{"formula": "ZrO₂", "sg": "Pca2₁", "case": "H-for-O substitution, Wyckoff 4a site, coordinated by 3 Zr and 1 O, mean neighbour distance 2.23 Å", "xc": "DD-RSH-CAM", "remark": "this charge state isn't settled", "shortest H–Zr separation, defect charge -2 [Å]": 2.01, "displacement of H from the lattice site in charge state -2 [Å]": 0.43, "shortest H–Zr separation, defect charge -3 [Å]": 2.00, "displacement of H from the lattice site in charge state -3 [Å]": 0.44}